w-aluminium nitride, complex formed by a Be substitutional on Al and a Mg substitutional on Al (BeAl–MgAl), charge 0, spin 1, about C1 symmetry, nucleus: Be with 3 N at 1.68 to 1.70 Å, part of the defect, 2.58 Å from the atom with the most spin; PBEsol on HSE06 geometries; isotropic hyperfine coupling constant for ⁹Be 1.60 MHz; ⁹Be anisotropic hyperfine parameter b (A∥ = a + 2b) -0.31 MHz; ⁹Be nuclear quadrupolar coupling constant C<sub>Q</sub> 1.89 MHz; spin density integrated over the atom's Voronoi cell 0.009 electrons